DFT results

Crystal, Symmetry, System, Functional, Result
Al9Co2, P21/c, -, PBE, density of states within about 0.4 eV of the Fermi level 0.274 states/eV per atom
VPbO2Se, P4/mmm, -, LDA, volume 15.0 Å³ per atom
Pb4SSe3, P4/mmm, uniaxial strain ε = -1.5% along [001], PBEsol, "energy relative to the unstrained cell 2.995 meV/atom; uniaxial stress, positive in tension -2.330 GPa"
ScIn3O6, R3, -, PBEsol, mean electron effective mass 0.25 electron masses